First-principles data

crystal  space group  method  remark  result
Pd4Se  P-421c  r²SCAN  -  shear modulus 39 GPa; Young's modulus of elasticity 108 GPa
Ti2VO5  Cmcm  r²SCAN+U  the magnetic order is undecided  largest atomic magnetic moment 1.78 Bohr magnetons; energy of the lowest non-ferromagnetic order relative to the ferromagnetic state 4 meV per magnetic atom
BaAg₂In₅(100)  Immm  r²SCAN  -  surface energy σ 0.59 J/m2
β′-Ni₂TiAl  -  r²SCAN  -  ΔHf -0.64 eV per atom
Li₂CuSb  F4̄3m  r²SCAN+rVV10  -  mean atomic volume 15.4 A^3/atom
CrTi₂O₅  P1̄  r²SCAN+U  -  magnetic moment per atom 0.00 Bohr magnetons per atom
Hf₃Co₄Si₄  Immm  r²SCAN  -  K0 188 GPa
Sc₃TiO₆(101̄1)  R3̄  r²SCAN  may be polar  surface energy σ 1.51 J/m2